Calculated properties

We ran HSE06 ΔSCF on r2SCAN geometries on an In atom (neighbours O at 2.00, 2.05, 2.09 and 2.21 Å; nearest metal Zn at 2.96 Å; 2.36 Å from the defect) at an O vacancy (charge +2; the missing O was bonded to 3 In and 1 Zn; nearest metals In at 2.2 Å, Zn at 2.3 Å, In at 2.4 Å, In at 2.6 Å and Ga at 3.1 Å) in a-InGaZnO4 (remark: not checked against measurements; a learned potential made the glass; without the cell's charged background, about 0.2 eV higher per unit of positive charge) and found that its XPS chemical shift ΔE_b of the In 3d level relative to its mean in the defect-free film is 0.74 eV.